Simulation summary

crystal	symmetry	case	theory	result	experiment
C<sub>6</sub>H<sub>7</sub>NO<sub>3</sub>	P2<sub>1</sub>/m, no. 11	pressurized to 3 GPa	HSE06+BSE	binding energy of the lowest direct exciton 1.899 eV	-
hcp krypton	-	pressurized to 1.5 GPa	HSE06+BSE	binding energy of the lowest direct exciton 1.329 eV; energy of the lowest bright exciton 7.474 eV; refractive index at 589 nm with excitons 1.602	Kr (solid, Fm-3m) at ambient pressure: exciton binding energy = 1.5 eV (Frenkel exciton ground state), refractive index = 1.367 (at 589 nm, 67 K)
C2ClNO	P-1	at 1 GPa	HSE06+BSE	binding energy of the lowest direct exciton 3.678 eV; energy of the lowest bright exciton 3.612 eV	-
Ge<sub>6</sub>H<sub>12</sub>N<sub>3</sub>OP	R3m, no. 160	-	HSE06+BSE	binding energy of the lowest direct exciton 1.234 eV; refractive index at 589 nm with excitons 1.986	-